Calculated properties

zinc blende Al0.75Sc0.25N with Zn on 2.08% of the cation sites and Zr on 2.08% of the cation sites, stress-free, one quasi-random Al34Sc12ZrZnN48 cell
functional: r2SCAN meta-GGA
remark: not checked against measurements
unit-cell dimension a: 4.513 Å

polar orthorhombic (Pca21) Hf0.5Zr0.5O2 with Mg on 6.25% of the cation sites and compensating vacancies on 3.12% of the O sites, (001) film at 0% biaxial strain, one quasi-random Hf15Zr15Mg2O62 cell, uniform polarization reversal with oxygen crossing the cation planes, through Pbcm
functional: r²SCAN+rVV10
remark: not checked against measurements
polarisation switching barrier: 161.3 meV per formula unit
relative energy of the reversed state (initial state = 0, dopants not redistributed): 18.8 meV per formula unit
half of the polarisation reversal 2P_s along the c-axis: 69.4 μC/cm2

Si (silicon), C interstitial paired with B at a substitutional site, spin state with total moment 0 μB for defect charge +1 and 1 μB for defect charge 0
functional: DD-r²SCAN
remark: one vibration describes it poorly; the carrier changes its orbital on the way; from an extrapolated curve; such barriers missed their lab check, and real ones can be far lower
height of the crossing point above the initial-state minimum in the configuration coordinate diagram, electron capture at q = +1: 0.39 eV

amorphous InGaZnO4 with 6.9 OH per nm², band of the Ga-O stretch of OH bonded to two Ga (mixed with the In-O stretch of OH bonded to Ga and In; the lower in wavenumber of 2 such; one mode per cell) at the reacting site after the step O-GaMe2* + H2O → O-GaMe(OH)* + CH4 (earlier: GaMe3 binds at O-H and loses Me as CH4), 1.2 nm² cell
functional: rev-vdW-DF2
remark: such values missed their lab check in r2SCAN+rVV10; one small patch, and a learned potential made the glass; the product may have lower forms; less sure, as it couples to atoms that were held
harmonic frequency: 398 1/cm

the aqueous conversion of [Ce(C4H5NO4)(H2O)6]⁺ (tricapped trigonal prismatic, doublet, ligand bound by 1 amine N and 2 carboxyl O) to [Ce(C4H6NO4)(OH)(H2O)6]⁺ (square antiprismatic, doublet, ligand bound by 1 carboxyl O, protonated at amine N), balanced by liquid water; ligand, in any protonation state: L-aspartate
functional: ωB97M-V/SMD//B3LYP-D4 with no outer waters
remark: not checked against measurements
standard-state Gibbs free energy change (25 °C): 32.1 kJ/mol

clean (111) surface of aluminum, surface Al atom (bonded to 9 Al, and to F of the adsorbate; 0.3 Å above the adsorbate-free surface's top heavy atom) beside reacted SF6 (split into F3S (with no bond to the surface) and 3 × F (on Al)), adsorption density 0.91 nm⁻²
functional: r²SCAN on r²SCAN+rVV10 geometries
remark: other products may be lower
initial-state Bader charge of Al (no core hole): 0.87 e
QTAIM charge of Al in the presence of the core hole, including the hole's charge: -0.32 e

t-phase (P42/nmc) HfO2 with Mg dopants on 3.12% of cation sites and both compensating (1.56%) and uncompensated (1.56%) vacancies on the O sublattice, no applied stress, one SQS realization with cell contents Hf31MgO62
functional: GGA-PBEsol
remark: not checked against measurements; the tetragonal cell is distorted, and is tetragonal only on average
shortest pseudocubic lattice parameter: 5.046 Å
length of the middle pseudocubic axis: 5.048 Å
maximum pseudocubic lattice parameter: 5.152 Å

Hf(NMe2)4 adsorbed on bare tetragonal SrTiO3(001), TiO2-ended, coverage 0.83 per nm², reacted: split into HfC6H18N3 (on O and Ti) and C2H6N (on Ti), 1 Hf-N bond opened
functional: r²SCAN+rVV10
remark: not checked against measurements; the real surface's reconstruction is left out; other products may be lower
reactive adsorption energy relative to the gas-phase molecule (negative = exothermic): -5.47 eV

reaction Rh(C2H4)2(Cp)* → Rh(C2H4)(Cp)* + C2H4* on Rh(111) precovered with 12.7 H per nm², lateral cell area: 1.57 nm²
functional: harmonic transition-state theory on r²SCAN+rVV10//rev-vdW-DF2
remark: the same calculation in rev-vdW-DF2 missed its lab check on clean surfaces' barriers; only an estimate, as no saddle converged; the slab's lower magnetic state isn't used; may be too fast, as any rise to the separated fragments isn't counted
log10(k_f/s⁻¹) at 200 °C: 0.7
log10(k_f/s⁻¹) at 300 °C: 3.2
log10(k_f/s⁻¹) at 400 °C: 4.9

hafnon (hafnium silicate), Ti incorporated on the Hf sublattice paired with Al incorporated on the Si sublattice, lowest-energy structure taken separately for each charge
functional: HSEsol
remark: not checked against measurements
V_rel (q = +1, E_F = VBM): -1.5 Å3
defect relaxation volume in charge state +1 at E_F = E_CBM: 2.1 Å3

Ge(110) with a full layer of H, one on each top Ge atom, etch step (*Ge)(*GeH)2GeCl + Cl(g) → (*GeH)2GeCl2 + *Ge• (Cl• breaking the Ge-Ge back bond), A = 1.36 nm² per surface cell
functional: rev-vdW-DF2//r²SCAN+rVV10
remark: not checked against measurements; without the halogen atom's spin-orbit coupling
energy of reaction, separated reactants to product: -1.73 eV

MFM capacitor at 0 V (ferroelectric: tetragonal P4mm PbZr0.5Ti0.5O3 (001), both electrodes: Ag (001)), 16 cation planes thick, ending in (Zr,Ti)O2 below and PbO above, ordered alloy, fcc Ag strained to fit the film, single domain, polarized away from the top interface, planes counted from the interface that the polarization points away from
functional: r²SCAN+rVV10
remark: not checked against measurements; an interface reacted
N(E_F) in cation plane 7: 2.5e-06 per eV per cation
N(E_F) in cation plane 8: 1.7e-06 per eV per cation
N(E_F) in cation plane 9: 6.7e-07 per eV per cation
N(E_F) in cation plane 10: 2.2e-05 per eV per cation
N(E_F) in cation plane 11: 6.2e-06 per eV per cation
N(E_F) in cation plane 12: 0.00043 per eV per cation

bilayer of GaSe-type GaInS2 (S-In-Ga-S from the bottom) on HfSe2 in AbC AbbA stacking, stacking listed bottom to top, anions in uppercase, layers strained to a common in-plane lattice constant
functional: optB86b-vdW
remark: not checked against measurements
potential step (top vacuum minus bottom vacuum): 329.9 mV
in-plane rigid-layer mode frequency: 15.5 1/cm
layer-breathing phonon frequency with the layers treated as rigid: 27.8 1/cm

HfO2 (hafnium oxide) (#29), Mg incorporated on the Hf sublattice paired with Mg incorporated on the Hf sublattice, charge -1, spin 1/2, about C1 symmetry, nucleus: O with 1 O at 1.33 Å, 2 Mg at 2.25 to 2.30 Å and 1 Hf at 2.50 Å, 1.33 Å from the atom with the most spin
functional: PBEsol on HSE06 geometries
remark: this charge is never the stable one; the electron may be partly the host's own
¹⁷O isotropic hyperfine coupling constant: -12.2 MHz
¹⁷O anisotropic hfi parameter (A∥ − a)/2: -60.9 MHz
atomic spin population (Voronoi partitioning): 0.359 electrons

gaseous FeOBr, name: bromooxoiron
functional: G0W0@ωB97X-D3(BJ)//ωB97X-D3(BJ)
remark: not checked against measurements
negative of the energy of occupied level 7 relative to vacuum, counted from the highest, degenerate levels grouped: 12.2 eV
negative of the energy of occupied level 8 relative to vacuum, counted from the highest, degenerate levels grouped: 13.4 eV
negative of the energy of occupied level 9 relative to vacuum, counted from the highest, degenerate levels grouped: 15.9 eV
negative of the energy of occupied level 10 relative to vacuum, counted from the highest, degenerate levels grouped: 15.9 eV
negative of the energy of occupied level 11 relative to vacuum, counted from the highest, degenerate levels grouped: 16.2 eV
negative of the energy of occupied level 12 relative to vacuum, counted from the highest, degenerate levels grouped: 23.8 eV

In-Ga-Zn oxide (amorphous, 4:1:1 metal atomic ratio), In atom (bonded to 5 O; 3.60 Å from the defect) at interstitial H (charge +1; as a hydroxyl; nearest metals In at 2.5 Å, Zn at 2.5 Å, In at 2.6 Å, In at 2.8 Å and In at 3.0 Å)
functional: r2SCAN meta-GGA
remark: such values missed their lab check, which had only other elements; a learned potential made the glass; the sign means little, as η is near 1
nuclear quadrupole interaction constant C_Q(¹¹⁵In): 192 MHz
electric field gradient asymmetry parameter: 0.92

layered hexagonal (held flat) AlN with Ca on 16.7% of the cation sites and Zr on 16.7% of the cation sites, clamped to the wurtzite phase's (0001) plane at +1% biaxial strain, one quasi-random Al32Ca8Zr8N48 cell
functional: HSE06 on r²SCAN+rVV10 geometries
remark: this method missed its lab check
calculated bandgap (counting any defect levels): 1.64 eV

the reaction WOCl4* → WOCl3* + Cl* on Si-terminated tetragonal WSi2(112) precovered with 18.5 W per nm², 1.24 nm² cell
functional: optB88-vdW//rev-vdW-DF2
remark: the same calculation in rev-vdW-DF2 missed its lab check on clean surfaces' barriers; the layer is metastable; further bonds break past the saddle
transition-state energy referenced to the vapor-phase reactant: -7.19 eV

tetragonal (P42/nmc) Hf0.5Zr0.5O2 co-doped with 3.12 at.% Sc and 3.12 at.% P (cation basis), no applied stress, one SQS realization with cell contents Hf15Zr15ScPO64
functional: GGA-PBEsol
remark: the same calculation in r2SCAN+rVV10 missed its lab check
energy above the polar orthorhombic phase (Pca2_1): -17.7 meV per formula unit

Be-doped monoclinic HfO2 (P21/c) with Be on 3.12% of cation sites and charge-compensating vacancies on 1.56% of O sites, coherent with the (111) plane of the polar phase at -2% biaxial strain, in its own most stable orientation, one SQS supercell (Hf31BeO63)
functional: GGA-PBEsol
remark: not checked against measurements; the monoclinic phase is strongly distorted
shortest pseudocubic lattice parameter: 5.044 Å
length of the middle pseudocubic axis: 5.122 Å
maximum pseudocubic lattice parameter: 5.302 Å

the reaction HI* → H* + I* on Si-terminated NbSi2(10-12) precovered with 9.8 Si per nm², 1.53 nm² cell
functional: r²SCAN+rVV10//rev-vdW-DF2
remark: the same calculation in rev-vdW-DF2 missed its lab check on clean surfaces' barriers; no saddle, as the path falls straight to the products; the top lies below the separated reactants or products
peak energy of the proposed pathway relative to the adsorbed products at infinite separation: 1.81 eV
E_max of the proposed path vs. gas-phase reactant: -0.43 eV

In-Ga-Zn oxide (amorphous, 1:2:1 metal atomic ratio), hydroxyl's O at an O vacancy holding two H (charge +2)
functional: HSE06 ΔSCF on r²SCAN geometries
remark: a learned potential made the glass; without the cell's charged background, about 0.2 eV higher per unit of positive charge; some sites include a lasting rearrangement of the glass
O 1s core-level shift (CLS) averaged over 8 sites and referenced to the mean O binding energy in the defect-free film: 1.49 eV
minimum ΔE_B(O 1s) over 8 sites, referenced to the mean for O in the defect-free film: 0.85 eV
maximum ΔE_B(O 1s) over 8 sites, referenced to the mean for O in the defect-free film: 2.10 eV

NbC (niobium carbide) (#225), Ca diffusing by the vacancy mechanism, replacing niobium, with a niobium-site vacancy as its partner
functional: r2SCAN meta-GGA
remark: not checked against measurements
solute–vacancy binding enthalpy at 0 K (positive when the pair is bound): -0.07 eV

clean (-111)-oriented monoclinic ZrO2 surface, O atom (in CH3O; bonded to C, and to 2 Zr of the surface) of reacted SiMe3(OMe) (split into C3H9Si (on O) and CH3O (on Zr)), adsorption density 0.75 nm⁻²
functional: r²SCAN ΔSCF on r²SCAN+rVV10 geometries
remark: its lab check passed, but had no case like this; other products may be lower
O 1s BE (vs. E_vac of the adsorbate-free surface, one-point calibration to experiment): 535.97 eV
E_B(O 1s) − E_B(substrate O 1s): 0.82 eV
initial-state term of ΔE_B(O 1s) relative to the substrate line: 0.03 eV
final-state relaxation term in BE(O 1s) − BE(substrate O 1s): 0.79 eV